transition-state theory on RPBE with r2SCAN+rVV10's prefactor gives an isolated Al adatom on Cu(110) under 1.5% biaxial tensile strain (remark: not checked against measurements; the prefactor is assumed, and may be tenfold off; only a scale, as the barrier is under 3 kT) a rate per path of the adatom exchange mechanism with a surface-layer atom at 400 °C of 1.7e+11 s⁻¹.
HSE06 on r2SCAN geometries gives an O atom (neighbours Ga at 1.86 Å (which has 4 O), Zn at 1.97 Å (4 O), In at 2.19 Å (5 O), In at 2.35 Å (6 O); 3.06 Å from the defect) at an O vacancy with one H 2.4 Å away (charge 0; as H on metal; the missing O was bonded to 2 In, 1 Ga and 1 Zn; the metals nearest to the vacant site are In at 2.0 Å, In at 2.0 Å, In at 2.6 Å, In at 3.3 Å and Ga at 3.5 Å) in amorphous In-Ga-Zn oxide (In:Ga:Zn = 5:1:3) (remark: not checked against measurements; a learned potential made the glass; the structure isn't a minimum in HSE06; it may ionize in a larger cell; this form is never the stable one in HSE06) a ¹⁷O isotropic hyperfine coupling constant of -44.0 MHz, a principal ¹⁷O hyperfine coupling constant of smallest magnitude of -35.8 MHz, an intermediate-magnitude principal value of the ¹⁷O hyperfine tensor of -35.8 MHz and a principal ¹⁷O HFCC (largest in magnitude) of -60.3 MHz.
r2SCAN+rVV10 predicts that the band of the umbrella of CH3 bonded to Mo and Si (mixed with the antisymmetric deformation of CH3 bonded to Mo and Si; 3 modes per cell) at the reacting site after the step SiMe3(NMe2) → SiMe3* + NMe2* on uncovered (110) face of molybdenum (supercell cross-section 1.1 nm²) (remark: the product may have lower forms) has a proportion of the band due to the named motion of 53 %.
r²SCAN gives hcp Ru, (10-11)[1-210] symmetric tilt GB (normal tension at 0 K, lateral dimensions held fixed, 28-site periodic bicrystal, 2.7 Å narrowest, boundaries 14 Å apart, 450 eV basis cutoff, strain taken against the clean bicrystal's length) (remark: not fully relaxed) a largest void radius r_void to the nearest atomic center at ε = 15% of 2.6 Å and a max. lateral slip, neighbouring atoms, 15% strain of 1.0 Å.
RPBE//r2SCAN+rVV10 predicts that the reaction Zr(NH2)2* + 2 F* → Zr vacancy + ZrF2(NH2)2(g) at a top Zr atom (originally bonded to 6 F; already out on the surface, 6.4 Å from its lattice site) on F-terminated m-ZrO2(-111) (18.0 F nm⁻²) (surface: rebuilt, cell area: 1.33 nm²) (remark: not checked against measurements; a state may be metastable; includes a rearrangement of the surface; the surface has many rebuilt forms, and lower ones may exist; the surface is metastable, as it has a lower form) has an E_des of the etch product of -0.43 eV.
RPA@PBEsol//r2SCAN+rVV10 gives an adsorbed tin cluster of 4 atoms on single-layer WS2 (adsorbed without reacting with the surface) (remark: the flat form isn't level; not checked against measurements; its convergence wasn't tested) an energy difference between heaped or upright and flat-lying structures (former minus latter) of 0.30 eV.
ωB97M-V//ωB97X-D3(BJ) gives the product complex of the gas-phase ligand exchange Hf(N(CH3)2)4 + AlI3 → Hf(N(CH3)2)3I + Al(N(CH3)2)I2 (multiplicity: singlet) (remark: not checked against measurements) a ΔH(298 K) relative to separated reactants of -272.8 kJ mol⁻¹.
HSE06 gives a silicon–silicon defect pair (Si_{Zr}–Si_{Zr}) in monoclinic ZrO2 (space group P2_1/c) (charge +1, spin 1/2, about C1 symmetry, nucleus: Si with 6 O at 1.77 to 1.90 Å, part of the defect, 5.01 Å from the atom with the most spin) an integrated spin magnetization in the atom's Voronoi volume of 0.000 electrons.
r²SCAN predicts that interfacial N at coincident Cu(111)/Ti(0001) (0.66 nm² of interface per solute atom, supercell with 4:3 surface cells, rotation angle 30°, in-plane strains in Ti of -0.6% and -0.6%) (remark: not checked against measurements; an idealized interface, with no sites tried inside the Ti; a lower, rearranged form isn't counted) has a segregation energy at the most stable site, relative to an interstitial site in bulk Cu (negative = favorable segregation) of -3.96 eV.
RPBE gives an aluminum–bismuth defect pair (Al_{Ge}–Bi_{Ge}) in diamond-cubic Ge (space group Fd-3m) (trigonal C_3v center with net charge 0, cell parameters taken from experiment) a ⟨d(Al–Ge)⟩ (defect Al, 3 neighbors, 64-site cell, 1 k-point) of 2.406 Å.
PBEsol gives SrTiO3 (perovskite, 8 f.u. cell, 1 Bi in place of Sr, 1 Sc in place of Ti) (one quasi-random cell, stress-free, space group R3, pseudocubic axes a ≤ b ≤ c, single domain at 0 K and fixed strain) (remark: the same calculation in r2SCAN+rVV10 missed its lab check; the cell is polar, so this may be a frozen ferroelectric's response; omits the quantum motion that keeps real SrTiO3 non-polar) a lowest principal static dielectric constant of 44.5, a second-largest eigenvalue of the total (electronic + ionic) dielectric tensor of 75.9 and a static dielectric constant εs (largest principal component) of 75.9.
transition-state theory on HSE06-D3(BJ)//r2SCAN+rVV10 with a ωB97M-V cluster correction gives the reaction GeH3SiH3(g) + H* → GeH3* + SiH4(g) (exchange with a surface group; the molecule's Ge atom gives one of its own H atoms to the leaving group, and takes the surface's) at a surface Si atom on H-covered Si(001)-2×1 (2.36 nm² cell) (remark: not checked against measurements) a common logarithm of the reaction rate in s⁻¹ per open site under 1 Torr of reactant gas at 400 °C of -7.0, a common logarithm of the reaction rate in s⁻¹ per open site under 1 Torr of reactant gas at 600 °C of -4.8, a common logarithm of the reaction rate in s⁻¹ per open site under 1 Torr of reactant gas at 800 °C of -3.3, a common logarithm of the reaction rate in s⁻¹ per open site under 1 Torr of reactant gas at 1000 °C of -2.3, a log_10 k(400 °C) for barrier crossing by the adsorbed reactant (k in s⁻¹) of 0.6 and a log_10 k(600 °C) for barrier crossing by the adsorbed reactant (k in s⁻¹) of 3.5.
DD-r2SCAN predicts that a nitrogen–tin defect pair (N_{As}–Sn_{Ga}) in zincblende GaAs (space group F-43m) (lowest-energy configuration for each charge state) (remark: the pair may not be bound) has a minimum principal component of the elastic dipole tensor, charge state +1, Fermi level at the valence band maximum (positive for expansion) of -8.0 eV, a median eigenvalue of Pij for q = +1 and EF = Ev (positive = lattice expansion) of -8.0 eV and a most positive principal value of the elastic dipole tensor for charge state +1, Fermi level pinned at the VBM (positive for an expansive defect) of -7.1 eV.
r2SCAN+rVV10 gives the reaction O-H* + SnMe(NMe2)3 → O-Sn(NMe2)3* + CH4 (first ligand exchange) on α-cristobalite SiO2(101) with 4.9 single silanols per nm² (1.63 nm² cell) an E_HOMO − E_vac of the slab after the reaction step with any gaseous product removed of -5.05 eV, a slab ε_LUMO referenced to the vacuum level (after the step, any evolved gas removed) of -1.56 eV and a μ_after − μ_before for the surface in this step (per cell, outward component, without any gaseous product) of 0.99 e Å.
harmonic transition-state theory on r2SCAN+rVV10//rev-vdW-DF2 gives the reaction Al(hfac)* → Al* + hfac* on Al-terminated θ-CuAl2(001) precovered with 8.2 F per nm² (1.83 nm² cell, hfac: hexafluoroacetylacetonate) (remark: the same calculation in rev-vdW-DF2 missed its lab check on clean surfaces' barriers; the surface itself rearranges; the layer rearranges into a lower form than its reference; an adsorbed state may be short-lived; the barrier may be too high, as the path starts above the reactants' lowest state; the layer rearranges into a higher form than its reference, and a lower one may exist; may include a further rebuilding of the surface) a log10(k_rev/s⁻¹) at 300 °C, per site at unit coverages of -1.1.
r2SCAN with HSE06 band edges predicts that Pd on La's site in cubic La2O3 (space group Ia-3) (on the 8a site with 6 O neighbours at a mean 2.45 Å) (remark: a charge may not be stable) has a zero-phonon line for electron capture in charge state 0 of 2.75 eV, a lattice relaxation energy for electron capture by the 0 charge state of 1.26 eV, an average phonon energy for electron capture in charge state 0 of 42 meV, a lower bound on the Huang–Rhys factor S for electron capture in charge state 0 of 30.0, a classical energy barrier to non-radiative electron capture by the defect in charge state 0 of 0.44 eV and an emission linewidth at room temperature for electron capture by the 0 charge state of 0.66 eV.
r²SCAN gives Pca2₁ Hf0.75Zr0.25O2 with 3.12% Ca on cation sites, compensated by vacancies on 1.56% of O sites (no applied stress, random alloy modelled by one Hf23Zr8CaO63 SQS, single-domain, axis convention: 1 the longest axis, 3 parallel to P on the fluorite-referenced branch) (remark: not checked against measurements) an elastic stiffness coefficient c44 (Voigt notation) of 89 GPa, an elastic stiffness coefficient c55 (Voigt notation) of 83 GPa and an elastic stiffness coefficient c66 (Voigt notation) of 120 GPa.
LC-ωPBE-D3(BJ)/SMD//B3LYP-D4 gives the NH3-assisted Si-N hydrolysis step in aqueous etching of SiCN (modeled by the Si(CH3)(OH)2-NHSiH3 cluster) (3 added explicit waters, c(etchant) = 1 mol/L, associative path instead of the lowest path located) (remark: this method missed its lab check; ωB97M-V's Si-N barriers are far below those from measured etch rates) a Gibbs free energy of activation ΔG‡ at 25 °C for the greatest climb from the reactants or any previously reached minimum of 86.0 kJ mol⁻¹.
DD-PBE0 on HSE06 geometries predicts that an aluminum–yttrium defect pair (Al_{Hf}–Y_{Hf}) in baddeleyite-type HfO2 (charge -1, spin 1/2, about C1 symmetry, nucleus: Hf with 7 O at 2.02 to 2.31 Å, 2.14 Å from the atom with the most spin) (remark: this charge is never the stable one) has an integrated spin magnetization in the atom's Voronoi volume of -0.016 electrons.
r2SCAN+rVV10//rev-vdW-DF2 gives the elementary step WCl* → W* + Cl* over the silicon-terminated (112) facet of tetragonal WSi2 with oxygen preadsorbed at 14.5 atoms nm⁻² (cell cross-section 1.24 nm^2) (remark: the same calculation in rev-vdW-DF2 missed its lab check on clean surfaces' barriers; the surface itself rearranges; the layer rearranges into a higher form than its reference, and a lower one may exist; an adsorbed state may be short-lived; the layer has a lower arrangement that the search missed; the barrier may be too high, as the path starts above the reactants' lowest state; may include a further rebuilding of the surface; no saddle, and the path may rise further) a proposed-path peak energy vs. separately adsorbed products of 1.95 eV.
LDA gives NaCl-type MgO with 8 Cd substituted for Mg per 16 formula units (one SQS supercell relaxed to zero stress, P1 symmetry, apc ≤ bpc ≤ cpc, monodomain, fixed-strain response at T = 0 K) (remark: not checked against measurements; the gap is narrow, which makes responses unsure; r2SCAN+rVV10 misses the rise in permittivity seen in real (Be,Mg)O films) a large-signal permittivity along c over ±1 MV/cm of 23.8, an induced polarization at 1 MV/cm in the stiffer direction along the c axis of 2.00 μC/cm², a dielectric energy density at 1 MV/cm along the stiffer of the ±c directions of 0.99 J/cm³, a P_ind (1 MV/cm, c axis, softer polarity) of 2.03 μC/cm² and a c-axis energy storage density (ESD) at 1 MV/cm for the softer polarity of 1.01 J/cm³.
optB88-vdW//rev-vdW-DF2 gives the reaction H2* → 2 H* on Al/Ni-terminated NiAl(110) precovered with 8.5 CH3 per nm² (0.94 nm² cell) (remark: the same calculation in rev-vdW-DF2 missed its lab check on clean surfaces' barriers; DFT didn't follow the whole path; it binds differently on the clean surface) a difference in gas-referenced transition-state energy between the covered and clean surfaces (covered − clean) of 0.58 eV.
r2SCAN+rVV10 gives the reaction SH* → S* + H* (decomposition of an adsorbed fragment; the group's H moves to a surface As atom that is three or more bonds from its site, and its S atom bonds to a surface Al atom that is two bonds from its site) at two bonded surface atoms (Al-SH and As-H) on otherwise clean AlAs(110) (slab area 1.36 nm² per cell) (remark: the saddle covers only part of the step; charges from the smooth valence density) a QTAIM charge on the reacting Al atom at the transition state of 1.90 e, a QTAIM charge on the reacting As atom at the transition state of -1.84 e, a QTAIM charge on the reacting S atom at the transition state of -0.77 e and a QTAIM charge on the reacting H atom at the transition state of 0.01 e.
r2SCAN on r2SCAN+rVV10 geometries predicts that the reaction W-O + H2O → W-OH + H-O of one molecule with one W-O bond in WO3 (amorphous) (a single 1.84 Å bond, picked for its low product energy, between the attacked W (bound to 4 O) and the leaving O (bound to 2 W, bond angle 122°)) (remark: the same calculation in r2SCAN+rVV10 missed its lab check on reaction energies; a learned potential made the glass; its cells are open ones, with large voids; the search is unsure in glasses with a metal) has a reaction energy ΔE referenced to the isolated molecule and the bare glass, negative if favorable of -1.14 eV.
r²SCAN gives an O atom (bonded to 2 In and 1 Ga; 3.09 Å from the defect) at an O vacancy holding two H (charge +2; as one H on metal and a hydroxyl; the missing O was bonded to 2 In and 1 Ga; nearest metals In at 2.0 Å, In at 2.1 Å, Ga at 2.8 Å, Ga at 3.0 Å and Ga at 3.4 Å) in amorphous multicomponent oxide with In, Ga and Zn cations in a mole ratio of 3:2:1 (remark: such values missed their lab check; a learned potential made the glass) a C_Q(¹⁷O) of 4.76 MHz and an EFG asymmetry parameter η of 0.31.
rev-vdW-DF2 gives CH3 adsorbate on Al/Sc-terminated Al3Sc(111) with a preadsorbed Me-amd density of 2.5 nm⁻² (2.03 nm² cell, Me-amd: N,N'-dimethylacetamidinate) a minimum adsorbate–surface C–Al distance of 2.11 Å, a minimum adsorbate–surface C–Sc distance of 2.63 Å, a minimum adsorbate–surface H–Sc distance of 2.25 Å and a length of the longest C-H bond within the adsorbed species of 1.11 Å.
r2SCAN ΔSCF on r2SCAN+rVV10 geometries gives a Co atom (in C11H10Co2O5; bonded to 4 C, and to 3 Al of the surface) of the adsorbed product of the step CCTBA → CO* + C11H10Co2O5* (CCTBA dissociates at its Co-C bond) on uncovered (111) face of aluminum (surface coverage 0.91 nm⁻²) (remark: not checked against measurements; the product may have lower forms; less sure for a transition metal in a compound) a core-level Co 2p3/2 binding-energy shift (relative to Co bonded to 5 C and Co in gaseous CCTBA, after adding the adsorbate-free surface's work function) of -3.07 eV, an initial-state part of the Co 2p3/2 shift (relative to Co bonded to 5 C and Co in gaseous CCTBA, after adding the adsorbate-free surface's work function) of -0.80 eV and a final-state (screening) part of the Co 2p3/2 shift (relative to Co bonded to 5 C and Co in gaseous CCTBA, after adding the adsorbate-free surface's work function) of -2.27 eV.
HSE06 on r2SCAN geometries gives a Ga atom (bonded to 5 O; 3.72 Å from the defect) at an O vacancy holding two H (charge 0; as two H on metals; the missing O was bonded to 3 Ga; nearest metals Ga at 1.9 Å, Ga at 1.9 Å, Ga at 2.1 Å, Ga at 3.1 Å and Ga at 3.6 Å) in amorphous In-Ga oxide (In:Ga = 1:5) (remark: such values missed their lab check; a learned potential made the glass; the sign means little, as η is near 1) a nuclear quadrupole coupling constant C_Q of ⁷¹Ga of 9.8 MHz.
ωB97M-V/C-PCM//B3LYP-D4 predicts that aqueous peracetic acid oxidizing the Si-Si bond of the SiGe model cluster Si(OH)3-Si(GeH3)3 (extra explicit H2O: 3, etchant: 1 mol/L, reaction type: multistep oxidation) (remark: this method missed its lab check) has a Gibbs free energy of activation ΔG‡ at 25 °C for the greatest climb from the reactants or any previously reached minimum of 87.2 kJ mol⁻¹ and a common logarithm of the transition-state theory (TST) rate per bond per second in 1 molar etchant at 25 °C of -2.5.
rev-vdW-DF2 predicts that the reaction CN* → C* + N* on Ir(111) precovered with 5.8 N per nm² (1.03 nm² cell) (remark: the barrier may be too high, as the path starts above the reactants' lowest state) has a C-N bond length in the transition state (breaking bond) of 1.88 Å, a rigid-slab imaginary frequency at the first-order saddle point, given as a positive number of 525 cm-1, a net QTAIM charge on the adsorbate in the transition state of -0.82 e and a ZPE correction to the forward barrier of -0.08 eV.
harmonic transition-state theory on RPBE//rev-vdW-DF2 predicts that the reaction Mo(NH3)(PF3)5* → Mo(NH2)(PF3)5* + H* on Mo/N-terminated β-Mo2N(001) has a log10(kf/s⁻¹) at 200 °C of 3.8, a log10(kf/s⁻¹) at 300 °C of 5.3, a log10(kf/s⁻¹) at 400 °C of 6.3 and a log10(k_rev/s⁻¹) at 300 °C, per site at unit coverages of 1.3.
HSE06 (relaxed in HSE06) gives interstitial H in amorphous In-Al-Zn oxide (In:Al:Zn = 3:1:2) (154-atom sample no. 4, Fermi level at the conduction band minimum, against ½H2) (remark: a learned potential made the glass; not checked against measurements; includes a lasting rearrangement of the glass) a formation energy of a hydroxyl with two nearby trapped electrons at the most stable site in charge state -1 of -0.06 eV.